crystal & symmetry & case & observed & theory & remark & work function φ [eV] \\
\hline
Zn4AuHf (11-20) surface & P6/mmm & 4.3 Å film & - & HISS & - & 4.22 \\
AlB2-type CrB2 & P6/mmm & (11-20) surface, 5.9 Å film & CrB2 (P6/mmm): work function 3.2 eV (298 K) & PBEsol & - & 5.61 \\
BaPt2GeBi (100) surface & P2_1/m & 4.8 Å film & - & HSE06 & - & 3.01 \\
AlIn2NiIr2Ti3 & - & (010)-oriented film, about 13 Å thick (on the ordered crystal's own axes), with Pb for the outermost In & - & HSE06 & - & 4.34 \\
CuAgCo2 (11-20) surface & R3m & 7.8 Å film & - & HSE12s & doubtful: the run may have ended in a false, metastable or unconverged electronic or spin state & 4.16 \\
SnCd4S5 (001) surface & I4/mmm & 13.6 Å film & - & SOGGA & doubtful & 4.23 \\
Hf3RuZn2 & - & (110) film, about 9 Å thick, with Mn for the outermost Ru & - & HSE06 & - & 4.38 \\
AuMgBa2 (11-20) surface & R3m & 4.7 Å film & - & PBEsol & - & 2.58 \\